Computed values

Within GGA-PBEsol, Fe2GeS2Se (Pc) (remark: doubtful) is found to have a harmonic mean of the directional hole effective masses of 2.017 m_e.
Within GGA-PBEsol, a slab cut parallel to the (100) plane of RuP (approximately 8 Å thick, with Sb on the outermost P sites) is found to have an average nearest-neighbor distance ⟨d_NN⟩ of 2.378 Å, a thickness between the outermost atoms of 8.535 Å and a distance from a substituent to the closest unsubstituted atom of the slab of 2.647 Å.
cubic CsHg2 (Fd-3m) was studied in revTPSS (remark: doubtful), where its density of states N(E) averaged over approximately E_F ± 0.4 eV equals 0.731 states/eV per atom.
Within GGA-PBEsol, Rh2Sn (Pnma) is found to have a ΔE_f of -0.4 eV atom⁻¹.
Within LDA, FePtNi6 (P4/mmm) is found to have a density of states N(E) averaged over approximately E_F ± 0.4 eV of 1.323 states/eV per atom, a spin polarization near E_F of -45.40 % and a largest atomic spin magnetic moment of 2.764 Bohr magnetons.
Within MACE-MPA-0+D3(BJ) (machine-learned potential), a (010)-oriented surface of gamma-Y2Si2O7 (10.8 Å thick film) is found to have a surface energy γ of 1.3 J m⁻².
orthorhombic Ta6CN5 (Amm2) was studied in MACE-MPA-0 (machine-learned potential), where its isotropic shear modulus μ (Hill approximation) equals 93.47 GPa and its aggregate Young's modulus Y (VRH) equals 253.9 GPa.
Within PBE0@PBE, CdZn2S2Se (P3m1) is found to have a theoretical widest DOS gap near the Fermi level E_F of 2.432 eV and a theoretical HOMO-LUMO gap of 2.432 eV.
Within r²SCAN, a (100)-oriented surface of monoclinic GaAlS3 (C2/m) (7.6 Å thick film) is found to have an electron affinity χ of 5.4 eV.
monoclinic Mo6C5 (C2/m) was studied in LDA, where its theoretical band gap equals 0.0 eV.
monoclinic Y3InO6 (Pc) was studied in r²SCAN, where its alloy formation enthalpy from the Pbcn parent compounds In2O3 and Y2O3 equals 9.949 meV per atom.
Within LDA, Li(i)^{0} in ferroelectric orthorhombic HfO2 (24-site supercell) is found to have a theoretical widest DOS gap near the Fermi level E_F of 3.813 eV and a theoretical HOMO-LUMO gap of 0.000 eV. In experiments on HfO2 (phase not stated), the band gap is 6.0 eV (gate oxide).